{"formula": "MoWSTe3", "sg": "No. 11", "case": "isolated sheet, 1L", "xc": "rev-vdW-DF2", "remark": "doubtful", "ionization potential [eV]": 5.37}
{"formula": "AuAgFr2Cl6", "sg": "No. 139", "case": "(100) slab, 3.6 Å thick film", "xc": "r2SCAN", "ionization potential [eV]": 6.49}
{"formula": "Sr2AsCl", "sg": "No. 166", "case": "(11-20) slab, 11.1 Å thick film", "xc": "r²SCAN+D3(BJ)+SOC", "ionization potential [eV]": 3.51}
{"formula": "Ba2CaIn2Sb4", "sg": "C2/m", "case": "(010) surface, 5.1 Å film", "xc": "HSEsol+SOC", "remark": "doubtful: this k-mesh is coarse for a metal", "ionization potential [eV]": 3.65}